We ran PBEsol on HSE06 geometries on the (V_O–V_Zr) defect complex in m-ZrO2 (charge -3, spin 1/2, on the O site with 3 Zr at a mean 2.09 Å, about C1 symmetry, nucleus: O with 4 Zr at 2.13 to 2.31 Å, 5.55 Å from the atom with the most spin) and found that its isotropic hyperfine parameter a for ¹⁷O is -5.36 MHz, its ¹⁷O axial hyperfine parameter b with A∥ = a + 2b is -0.99 MHz, its eQV_zz/h at the ¹⁷O nucleus is -0.86 MHz and its spin-up minus spin-down electron count in the atom's Voronoi cell is 0.009 electrons.
We ran r2SCAN+rVV10 on Zn/Mo co-doped rocksalt AlN with 6.25% Zn and 2.08% Mo on the cation sites (stress-free, one quasi-random Al44Zn3MoN48 cell) and found that its effective coordination of Al atoms is 5.9, its d_mean(Al), bond length is 2.023 Å, its effective coordination of Zn atoms is 5.9, its d_mean(Zn), bond length is 2.116 Å, its effective coordination of Mo atoms is 5.7 and its d_mean(Mo), bond length is 2.006 Å.
We ran r2SCAN on r2SCAN+rVV10 geometries on the reaction Si-CH3 + NH3 → Si-NH2 + CH4 of one molecule with one Si-CH3 bond in amorphous carbon-doped silicon oxide (SiCOH) with a methyl/Si molar ratio of two thirds (represented by Si27C18O45H54) (at one 1.83 Å bond picked for a low transition state, with the attacked Si bonded to 3 O and 1 C, and the leaving C to 3 H and 1 Si at angles of 110°, 110° and 113° to the bond) (remark: barely checked against measurements; the glass is a bond-switching model; probably about 0.2 eV too low, to judge by coupled cluster on molecules) and found that its saddle-point energy (isolated molecule + pristine glass taken as zero) is 2.01 eV and its activation energy relative to the molecule's lowest-energy state next to the bond is 1.48 eV.
When an O atom (neighbours In at 2.02 Å (which has 5 O), In at 2.05 Å (5 O), In at 2.17 Å (5 O); 2.24 Å from the defect) at an O vacancy (charge +2; the missing O was bonded to 3 In; nearest metals In at 2.3 Å, In at 2.6 Å, In at 2.7 Å, Ga at 2.8 Å and Ga at 3.1 Å) in melt-quenched amorphous InGaZnO4 (quench rate 3 K/ps) is calculated with LAK with a full core hole on r2SCAN geometries (remark: such values missed their lab check; a learned potential made the glass), the O K-edge absorption onset shift relative to the same atom without the defect is -0.13 eV and the E_centroid(with defect) − E_centroid(without defect) for the same atom's O K-edge absorption is -0.16 eV.
We ran transition-state theory on ωB97M-V//r2SCAN+rVV10 on the reaction [CH3O3S]* + MoO2Cl2 → Cl* + [CH3O3S]MoO2Cl at a full inhibitor layer of methanesulfonic acid (bound by MeSO3H + OH* → CH3SO3* + H2O; 3.4 per nm²) on OH-terminated amorphous SiO2 (4.1 OH nm⁻²) (1.45 nm² cell, gas at 10 Pa) (remark: not checked against measurements; an unconfirmed saddle; one patch of a glass that a learned potential made; the slab has a lower form; with estimated vibrations) and found that its Arrhenius activation energy for reaction from the adsorbed state (400 °C) is 1.55 eV, its log10[k(400 °C)/s⁻¹] for the adsorbed precursor state reacting is 0.8, its log k_b (base 10, backward reaction, s⁻¹) at 400 °C is 5.5 and its base-10 logarithm of the reactive sticking coefficient, 400 °C is -11.7.
We ran PBEsol ΔSCF on HSE06 geometries on an Al atom (bonded to 6 O at 1.84 to 2.25 Å; 3.1 Å into the amorphous Al2O3 from the interface) in a stack of cation-terminated In0.5Ga0.5As(001)/Al2O3 heterostructure (remark: atoms' shifts narrowly missed their lab check; one small model of the interface; the alloy is an ordered stand-in; the frozen core made Al's shifts 12% off in test molecules) and found that its Al 2p core-electron binding energy shift (ΔCEBE), with the a-Al2O3 interior average set to zero is -0.06 eV, its initial-state contribution to the Al 2p core-level shift relative to the mean line inside the amorphous Al2O3 is 0.14 eV and its Al 2p binding-energy shift due to final-state effects (reference: average line inside the amorphous Al2O3 film) is -0.20 eV.
We ran r2SCAN-D4/SMD//B3LYP-D4 on the aqueous cleavage of the Si-O bond of Si(NH2)3-OSiH3 (a cluster model of silicon oxynitride) by water (3 further explicit waters, in pure water, a second alternative to the lowest path found, associative path) (remark: this method missed its lab check) and found that its overall free-energy barrier ΔG‡ (25 °C, largest climb from the reactants or any earlier minimum) is 83.5 kJ mol⁻¹.
When the initial uptake of MoCl5 after the inhibitor bis(dimethylamino)dimethylsilane (100 Pa; a layer with a one-molecule gap in each cell wherever it stays) on Cu2O(100) with 5.6 bridging OH per nm² (a model of copper's native oxide) versus amorphous SiO2 with 4.1 OH per nm² (precursor at 10 Pa) is calculated with transition-state theory on rev-vdW-DF2//r2SCAN+rVV10 (no better than guessing on published processes) (remark: this method missed its lab check on sticking probabilities; first steps on ideal surfaces, not a film's selectivity; one patch of a glass that a learned potential made; the slab has a lower form; this approach missed its lab check on selectivity; uptake on oxidised Cu may be too high), the log₁₀(r(oxidised Cu)/r(SiO2)), T = 250 °C is 6.9.
When gaseous ReO (name: rhenium monoxide) is calculated with ωB97M-V without VV10//ωB97X-D3(BJ) (remark: a ground state's spin is unsure; lacks the spin-orbit correction), the permanent dipole moment is 2.70 D.
We ran B2GP-PLYP-D3(BJ)//ωB97X-D3(BJ) on O atom elimination from MoOCl(OH) upon gas-phase electron capture to leave the MoCl(OH)⁻ anion (remark: not checked against measurements) and found that its thermodynamic energy threshold E_thr at 0 K is 5.45 eV.
When a free-standing (001) film of 6 cation layers cut from tetragonal (P42/nmc) HfO2 (indexed on a 3.6 × 3.6 × 5.2 Å cell, 1×2 cell, bare) is calculated with LDA on r2SCAN+rVV10 geometries (remark: not checked against measurements), the energy of the parent bulk crystal relative to the bulk monoclinic (P21/c) phase is 114.6 meV per cation.
When a C vacancy near the interface of SiO2 on the polar faces of 4H-SiC (3.1 Å into the 4H-SiC from interface 2, the C face, (000-1), of 4H-SiC against SiO2, at a site bonded to 4 Si) is calculated with HSE06 (remark: one site in one model; the carrier is trapped on other atoms nearby; this method missed its lab check; includes rebonding), the optical transition level for charge +1 → 0 above E_V of 4H-SiC is 2.49 eV, the structural relaxation energy after vertical charging, q = +1 to q = 0 is 0.95 eV, the optical transition level for charge 0 → +1 above E_V of 4H-SiC is 0.65 eV, the structural relaxation energy after vertical charging, q = 0 to q = +1 is 0.88 eV and the ΔQ between the relaxed geometries of charge states +1 and 0 is 7.0 amu^½ Å.
We ran scalar-relativistic PBE0 on the H + P system (two neutral atoms in free space) (lowest electronic state found, head-on collision, by centre-of-mass energy) (remark: not checked against measurements) and found that its closest-approach distance at 1 eV is 0.992 Å, its closest-approach distance at 3 eV is 0.931 Å, its closest-approach distance at 10 eV is 0.802 Å, its closest-approach distance at 30 eV is 0.628 Å, its closest-approach distance at 100 eV is 0.4012 Å and its closest-approach distance at 300 eV is 0.228 Å.
We ran HISS on N on O's site in amorphous In-Ga oxide (In:Ga = 3:1) (at an O site originally bonded to Ga at 1.89 Å, Ga at 1.98 Å, In at 2.15 Å, In at 2.45 Å, Fermi level at the conduction band minimum, against ½N2 and ½O2) (remark: a learned potential made the glass; not checked against measurements, and a related check on crystals missed; one site in one model) and found that its formation energy of the defect in the +1 charge state is 5.27 eV and its formation energy of the defect in the -1 charge state is 3.84 eV.
When F on O's site next to Mg on Hf's site in HfZrO4 (Pc) (polar orthorhombic phase, Hf and Zr in alternate (001) planes, charge -1, on the O site with 2 Hf at 2.04 to 2.13 Å and 1 Zr at 2.17 Å, atom: Mg with 1 F at 2.09 Å and 6 O at 2.10 to 2.50 Å, part of the defect) is calculated with HSE06 ΔSCF on r2SCAN geometries (remark: such values missed their lab check, which had only other elements; the frozen core may make Mg's shifts 10 to 20% too large), the ΔE_B(Mg 2p) relative to Mg_Hf (q = -2) is 0.39 eV.
We ran r2SCAN on HSE06 geometries on a Si_N center in beta-Si3N4 (charge +2, spin 1/2, on the N site with 3 Si at a mean 1.73 Å, about C1 symmetry, nucleus: N with 3 Si at 1.70 to 1.76 Å, 2.76 Å from the atom with the most spin) and found that its e²Qq/h (¹⁴N) is -1.66 MHz and its spin-up minus spin-down electron count in the atom's Voronoi cell is 0.111 electrons.